Simulation summary

formula, symmetry, theory, result
GeSn₆C, No. 160, MS0, D(E) averaged from about 0.2 eV below to about 0.2 eV above E_F 0.288 states/eV per atom
LuNiC2, P4/nmm, GGA-PBEsol, D(E) averaged from about 0.2 eV below to about 0.2 eV above E_F 0.418 states/eV per atom; Voigt–Reuss–Hill shear modulus 106.4 GPa; VRH Young's modulus 270.2 GPa; c11 317.4 GPa; c12 150.6 GPa; c13 105.1 GPa